| Crystal | Symmetry | System | Functional | Remark | Result |
|---|---|---|---|---|---|
| Zr3Nb2CN4 | Cm | neutral N vacancy (site 1 of 4), 30-atom cell | HSE06 hybrid DFT | - | density of states within about 0.4 eV of the Fermi energy 0.300 states/eV per atom |
| TiFePt2 | P4/mmm | neutral vacant Pt site, 32-atom cell | r2SCAN meta-GGA | doubtful | density of states within about 0.4 eV of the Fermi energy 0.470 states/eV per atom; DOS spin polarization near EF -62.53 %; net spin magnetization integrated over the cell 15.09 Bohr magnetons; max. atomic spin moment ms 2.877 Bohr magnetons |
| Sc4NiIn3 | P4/mmm | Ga atom occupying an In lattice site (site 1 of 2), 1 in 12 | r2SCAN+rVV10 | - | density of states within about 0.4 eV of the Fermi energy 0.524 states/eV per atom; DOS spin polarization near EF 21.05 %; max. atomic spin moment ms 0.413 Bohr magnetons |
| LaRh4Sn6 | I-42m | In atom occupying a Sn lattice site (site 1 of 2), 1 in 18 | GGA-PBEsol | - | density of states within about 0.4 eV of the Fermi energy 0.426 states/eV per atom |
| Rh7Ni2 | P-31m | - | r2SCAN meta-GGA | - | density of states within about 0.4 eV of the Fermi energy 1.314 states/eV per atom; DOS spin polarization near EF -2.11 %; max. atomic spin moment ms 0.934 Bohr magnetons |
| Al5Se8 | F-43m | - | PBEsol+D3 | - | density of states within about 0.4 eV of the Fermi energy 0.443 states/eV per atom |
| ZrTi6VN4 | Amm2 | - | r2SCAN meta-GGA | - | density of states within about 0.4 eV of the Fermi energy 0.506 states/eV per atom |
| AgSn5 | Fmmm | neutral vacant Ag site, 24-atom cell | BEEF-vdW | - | density of states within about 0.4 eV of the Fermi energy 0.465 states/eV per atom |
| Fe2IrZn | Cmmm | - | r2SCAN meta-GGA | doubtful: it relaxed to a cell whose proportions differ from the given one's by over 8% | density of states within about 0.4 eV of the Fermi energy 0.552 states/eV per atom; DOS spin polarization near EF -30.91 %; max. atomic spin moment ms 3.096 Bohr magnetons |
| ScZrBi | I4/mmm | Ta substituting for Zr, 1 in 10 | HSE06 hybrid DFT | - | density of states within about 0.4 eV of the Fermi energy 0.738 states/eV per atom |
| TiSi2 | P3212 | Nb substituting for Ti, 1 in 9 | DFT-LDA | - | density of states within about 0.4 eV of the Fermi energy 0.402 states/eV per atom |
| 4Hc-TaSe2 | P63mc | I substituting for Se (site 2 of 4), 1 in 24 | rev-vdW-DF2 | - | density of states within about 0.4 eV of the Fermi energy 0.652 states/eV per atom |
| SnGe3Si9C | Cm | - | DFT-LDA | - | density of states within about 0.4 eV of the Fermi energy 0.075 states/eV per atom |
| Sn6CuAg5 | R-3 | - | r2SCAN+SOC | - | density of states within about 0.4 eV of the Fermi energy 0.363 states/eV per atom |
| Y2Rh3Au | R-3m | neutral Y-on-Rh antisite defect, 24-atom cell | r2SCAN meta-GGA | - | density of states within about 0.4 eV of the Fermi energy 0.735 states/eV per atom |
| La4Sb3O4 | C2 | - | HSE12s | - | density of states within about 0.4 eV of the Fermi energy 0.138 states/eV per atom |
| Ba2Pt5Ga4 | Fmmm | - | r2SCAN+SOC | - | density of states within about 0.4 eV of the Fermi energy 0.372 states/eV per atom |
| Sc3SnO | C2/m | Mn atom occupying a Sn lattice site, 1 in 6 | GGA-PBEsol | - | density of states within about 0.4 eV of the Fermi energy 0.757 states/eV per atom; DOS spin polarization near EF -5.62 %; net spin magnetization integrated over the cell 0.453 Bohr magnetons; max. atomic spin moment ms 2.519 Bohr magnetons |
| HfZrNi12Sb2 | I4/mmm | - | r2SCAN meta-GGA | - | density of states within about 0.4 eV of the Fermi energy 0.528 states/eV per atom; ΔE_mix vs. P4/mmm HfNi6Sb and P4/mmm ZrNi6Sb 0.211 meV per atom |
| Ag5Sn2 | P-1 | - | HSE06 hybrid DFT | - | density of states within about 0.4 eV of the Fermi energy 0.266 states/eV per atom |
| K2NbSnO6 | Fm-3m | Ga atom occupying a Sn lattice site, 1 in 4 | r2SCAN meta-GGA | - | density of states within about 0.4 eV of the Fermi energy 0.576 states/eV per atom |
| Ti6Al2N | P-3m1 | - | r2SCAN meta-GGA | - | density of states within about 0.4 eV of the Fermi energy 0.902 states/eV per atom |
| Hf2Zr2C3O | R-3m | neutral vacant C site (next to 6 Hf), 32-atom cell | HISS | - | density of states within about 0.4 eV of the Fermi energy 0.212 states/eV per atom |
| ZrPdZn11 | P-1 | - | HSE06 hybrid DFT | - | density of states within about 0.4 eV of the Fermi energy 0.248 states/eV per atom |
| YZr3Al8 | P3m1 | neutral Al vacancy (site 2 of 4), 36-atom cell | GGA-PBEsol | - | density of states within about 0.4 eV of the Fermi energy 0.576 states/eV per atom |
| ordered K0.5Na0.5CdSb | P-3m1 | Sr atom occupying a K lattice site, 1 in 4 | GGA-PBEsol | - | density of states within about 0.4 eV of the Fermi energy 0.156 states/eV per atom |
| CaCuGa2Si | C2 | - | r2SCAN meta-GGA | - | density of states within about 0.4 eV of the Fermi energy 0.196 states/eV per atom |
| AgCu2SbSe4 | I-42m | Mg substituting for Ag, 1 in 4 | GGA-PBEsol | - | density of states within about 0.4 eV of the Fermi energy 0.338 states/eV per atom |
| MoCo6Al | P-6m2 | - | HSE06 hybrid DFT | - | density of states within about 0.4 eV of the Fermi energy 0.345 states/eV per atom; DOS spin polarization near EF 15.96 %; max. atomic spin moment ms 1.747 Bohr magnetons |
| MnFeCo2Ni4 | P4/mmm | Al atom occupying a Co lattice site (next to 4 Mn and 8 Ni), 1 in 8 | GGA-PBEsol | - | density of states within about 0.4 eV of the Fermi energy 1.012 states/eV per atom; DOS spin polarization near EF -7.10 %; net spin magnetization integrated over the cell 41.58 Bohr magnetons; max. atomic spin moment ms 2.897 Bohr magnetons |
| Y2CoNiO6 | R-3 | Mg atom occupying a Ni lattice site, 1 in 4 | GGA-PBEsol | doubtful: the moment doesn't fit the electron count, so bands are partly filled on this k-mesh | density of states within about 0.4 eV of the Fermi energy 0.502 states/eV per atom; DOS spin polarization near EF -26.98 %; net spin magnetization integrated over the cell 5.38 Bohr magnetons; max. atomic spin moment ms 0.648 Bohr magnetons |
| Mg4RhCu3 | P4/mmm | Fe atom occupying a Rh lattice site, 1 in 4 | MS-PBEl | - | density of states within about 0.4 eV of the Fermi energy 0.379 states/eV per atom; DOS spin polarization near EF -4.36 %; net spin magnetization integrated over the cell 2.86 Bohr magnetons; max. atomic spin moment ms 2.589 Bohr magnetons |